Calculated properties

Formula & Space group & Case & Theory & Upper cut-off frequency enclosing 50% of the integrated spectral thermal conductivity κ(ω) for 100 nm grains [cm-1] & Upper cut-off frequency enclosing 90% of the integrated spectral thermal conductivity κ(ω) for 100 nm grains [cm-1] \\
\hline
LiBiF6 & R-3 & at 300 K & r2SCAN & 44 & 202 \\
rhombohedral ZnSiF₆ & R3̄, no. 148 & 300 K & r2SCAN & 74 & 230 \\
rhombohedral CoSnB₂O₆ & R3̄, no. 148 & 300 K & r2SCAN+U & 113 & 268 \\
Ba5Ti2N6 & P-1 & at 600 K & r2SCAN & 42 & 397 \\
chondrodite (Mg₅Si₂O₈F₂) & - & 300 K & r2SCAN & 117 & 244 \\
wurtzite ZnS & P63mc & at 300 K & r2SCAN & 75 & 143 \\
triclinic CrY₆Si₂S₁₄ & P1, no. 1 & 300 K & r2SCAN & 50 & 122 \\
cubic Y₂GeSe₄ & Fd3̄m, no. 227 & 300 K & r2SCAN+rVV10 & 42 & 128 \\